First-principles data

HSE06 + one-dimensional multiphonon theory predicts that a rhenium dopant on an indium site in c-indium(III) oxide (In site surrounded by 6 O atoms averaging 2.19 Å away, m_tot(q = +4) = 0 μB, m_tot(q = +3) = 1 μB) (remark: from an extrapolated curve; other routes probably dominate; depends on where the coupling is taken; such values missed their lab check badly, and real capture can be far faster) has a direct nonradiative multiphonon electron capture cross section at room temperature, initial charge state +4 of 2.4e-19 cm², a direct nonradiative multiphonon electron capture cross section at T = 150 K, initial charge state +4 of 9.9e-20 cm², a direct nonradiative multiphonon electron capture cross section at T = 450 K, initial charge state +4 of 8e-19 cm², a direct multiphonon electron capture coefficient at room temperature for the defect in charge state +4 of 6.1e-12 cm³/s and an activation energy of the electron capture cross-section near 300 K, charge state +4 of 0.06 eV.

r2SCAN + one-dimensional multiphonon theory with HSE06 coupling gives a defect pair of a manganese dopant on a gallium site and interstitial hydrogen in wurtzite gallium nitride (net spin moment: 4 μB for charge +1, 5 μB for charge 0) (remark: other routes probably dominate; such values missed their lab check badly, and real capture can be far faster) a direct nonradiative multiphonon electron capture cross section at room temperature, initial charge state +1 of 1.4e-16 cm².

HISS + one-dimensional multiphonon theory with HSE06 coupling predicts that a carbon dopant on an oxygen site in HfO2 (hafnia) (space group Pca21) (oxygen site having 4 hafnium neighbours, mean distance 2.18 Å, excess of spin-up over spin-down worth 0 μB at charge +2 and 1 μB at charge +1, charge +2 relaxed to a metastable form) (remark: such values missed their lab check badly, and real capture can be far faster) has a hole capture cross-section σp at room temperature via direct multiphonon emission, defect charge q = +1 before capture of 1.5e-23 cm².

DD-r2SCAN + one-dimensional multiphonon theory with HSE06 coupling gives a defect pair of magnesium at a substitutional site and interstitial hydrogen in cubic diamond (carbon) (net spin moment: 2 μB for charge +1, 1 μB for charge 0) (remark: from an extrapolated curve; such values missed their lab check badly, and real capture can be far faster) a hole capture cross-section σp at room temperature via direct multiphonon emission, defect charge q = 0 before capture of 4.7e-23 cm².

HSE06 + one-dimensional multiphonon theory gives a titanium dopant on a gallium site in zinc-blende gallium phosphide (net spin moment: 1 μB for charge 0, 2 μB for charge -1) (remark: other routes probably dominate; such values missed their lab check badly, and real capture can be far faster) a direct nonradiative multiphonon electron capture cross section at room temperature, initial charge state 0 of 1.1e-23 cm², a direct nonradiative multiphonon electron capture cross section at T = 450 K, initial charge state 0 of 2e-22 cm², a direct multiphonon electron capture coefficient at room temperature for the defect in charge state 0 of 2e-16 cm³/s and an activation energy of the electron capture cross-section near 300 K, charge state 0 of 0.17 eV.

HISS + one-dimensional multiphonon theory with HSE06 coupling predicts that a bismuth dopant on a lanthanum site in hexagonal lanthana (space group P-3m1) (net spin moment: 1 μB for charge -1, 0 μB for charge -2) (remark: one charge is never the lowest (negative U); the same atoms are lower as another defect; depends on where the coupling is taken; such values missed their lab check badly, and real capture can be far faster) has a direct nonradiative multiphonon electron capture cross section at room temperature, initial charge state -1 of 9.1e-17 cm².

r2SCAN + one-dimensional multiphonon theory with HSE06 coupling predicts that a defect pair of bismuth at a substitutional site and carbon at a substitutional site in diamond-cubic germanium (net spin moment: 0 μB for charge +1, 1 μB for charge 0) (remark: from an extrapolated curve; near or past the s-wave limit, so it only shows fast capture; such values missed their lab check badly, and real capture can be far faster) has a direct nonradiative multiphonon electron capture cross section at room temperature, initial charge state +1 of 2.9e-13 cm².

HSE06 + one-dimensional multiphonon theory gives a rhenium dopant on an aluminum site in α-aluminum oxide (net spin moment: 3 μB for charge +1, 2 μB for charge 0) (remark: from an extrapolated curve; other routes probably dominate; depends on where the coupling is taken; such values missed their lab check badly, and real capture can be far faster) a direct nonradiative multiphonon electron capture cross section at room temperature, initial charge state +1 of 3.2e-22 cm², a direct nonradiative multiphonon electron capture cross section at T = 150 K, initial charge state +1 of 3.7e-22 cm², a direct nonradiative multiphonon electron capture cross section at T = 450 K, initial charge state +1 of 6.8e-22 cm², a direct multiphonon electron capture coefficient at room temperature for the defect in charge state +1 of 6e-15 cm³/s and an activation energy of the electron capture cross-section near 300 K, charge state +1 of 0.02 eV.

DD-r2SCAN + one-dimensional multiphonon theory with HSE06 coupling predicts that Ge on Si's site next to P on Si's site in beta-Si3N4 (space group P63/m) (net spin 0 μB at charge -1 and 1 μB at charge -2, in a metastable form at charge -2) (remark: it has rearranged away from the named sites; one charge is never the lowest (negative U); such values missed their lab check badly, and real capture can be far faster) has a direct nonradiative multiphonon electron capture cross section at room temperature, initial charge state -1 of 3.9e-17 cm².

HISS + one-dimensional multiphonon theory with HSE06 coupling predicts that Au on Hf's site in HfZrO4 (space group Pc) (net spin 0 μB at charge -3 and 1 μB at charge -4) (remark: it has rearranged away from the named sites; one charge is never the lowest (negative U); the carrier changes its orbital on the way; from an extrapolated curve; the repulsion is overstated; such values missed their lab check badly, and real capture can be far faster) has a direct nonradiative multiphonon electron capture cross section at room temperature, initial charge state -3 of 2.5e-23 cm².

HSE06 + one-dimensional multiphonon theory predicts that a defect pair of interstitial hydrogen and interstitial oxygen in zinc-blende Si0.5Ge0.5 (atomically ordered alloy, net magnetization 1 μB/cell (q = 0), 0 μB/cell (q = -1)) (remark: one charge is never the lowest (negative U); the carrier changes its orbital on the way; such values missed their lab check badly, and real capture can be far faster) has a direct nonradiative multiphonon electron capture cross section at room temperature, initial charge state 0 of 7.8e-15 cm², a direct nonradiative multiphonon electron capture cross section at T = 150 K, initial charge state 0 of 7e-15 cm², a direct nonradiative multiphonon electron capture cross section at T = 450 K, initial charge state 0 of 7.2e-15 cm², a direct multiphonon electron capture coefficient at room temperature for the defect in charge state 0 of 1.6e-07 cm³/s and an activation energy of the electron capture cross-section near 300 K, charge state 0 of 0.00 eV.

HSE06 + one-dimensional multiphonon theory predicts that P on O's site in wurtzite ZnO (space group P63mc) (net spin 0 μB at charge +7 and 1 μB at charge +6) (remark: it has rearranged away from the named sites; the same atoms are lower as another defect; an unsure charge correction; one vibration describes it poorly; from an extrapolated curve; other routes probably dominate; such values missed their lab check badly, and real capture can be far faster) has a direct nonradiative multiphonon electron capture cross section at room temperature, initial charge state +7 of 7.5e-17 cm², a direct nonradiative multiphonon electron capture cross section at T = 150 K, initial charge state +7 of 1.4e-17 cm², a direct nonradiative multiphonon electron capture cross section at T = 450 K, initial charge state +7 of 4.3e-16 cm², a direct multiphonon electron capture coefficient at room temperature for the defect in charge state +7 of 1.8e-09 cm³/s and an activation energy of the electron capture cross-section near 300 K, charge state +7 of 0.10 eV.